Calculated properties

1. Zn3Sn3Se5Te (space group P4mm, no. 99): HSE06 hybrid DFT near-Fermi-level density of states (DOS, window half-width ≈ 0.4 eV) 0.131 states/eV per atom
2. α-SeO2, uniaxial strain ∥ [100]: -2.4%: GW (G₀W₀@r2SCAN) calculated VBM–CBM gap 5.41 eV
3. Fe3C (space group R-3c, no. 167), ↑↑↓ spin order: OFR2 net magnetic moment μ 0.44 Bohr magnetons per atom; vs measured: Fe3C (cementite, Pnma): saturation moment per atom = 1.2 μB (291 K, average per Fe atom at 18 C)
4. LiPdSr2As2 (space group P-6m2, no. 187), uniaxial strain ∥ [010]: +1%: DFT (PBEsol) near-Fermi-level density of states (DOS, window half-width ≈ 0.2 eV) 0.587 states/eV per atom, E_strained − E_unstrained 0.721 meV atom⁻¹, σ (uniaxial, tension positive) 0.993 GPa
5. In3ZnPt4Y2 (space group P-4m2, no. 115): r2SCAN meta-GGA average volume per atom 20.6 A^3/atom
6. Ga2NiIr2CrTi2 (space group P-4m2, no. 115): DFT (PBEsol) B0 214 GPa
7. Ga4NiMn (space group P4/mmm, no. 123), in the MnNiSi4 lattice: SCAN near-Fermi-level density of states (DOS, window half-width ≈ 0.2 eV) 0.364 states/eV per atom, spin polarization near the Fermi level -19.36 %, maximum local spin moment 2.208 μB
8. Lu2YFr3S6 (space group C2/m, no. 12), under 1 GPa pressure: DD-r2SCANH calculated VBM–CBM gap 3.65 eV